{"compound": "Cd2HgSSe2", "space_group": "P-3m1", "method": "AM05", "theoretical E_gap [eV]": 0.00}